Simulation summary

When the product complex of the gas-phase ligand exchange Pt(acac)2 + SiH2Cl2 → PtH(acac) + SiHCl2OC(CH3)(CHC(CH3)(O)) (singlet; acac: acetylacetonate) is calculated with ωB97X-D3(BJ), the platinum–oxygen distance for the bond that the reaction cleaves is 2.80 Å, the Mayer bond order for the platinum–oxygen bond that undergoes cleavage in the reaction is 0.00, the silicon–hydrogen distance for the bond that the reaction cleaves is 2.82 Å, the Mayer bond order for the silicon–hydrogen bond that undergoes cleavage in the reaction is 0.02, the Pt-H internuclear distance for the bond formed in going from reactants to products is 1.52 Å and the Mayer bond order of the Pt–H bond formed in the reaction is 0.95.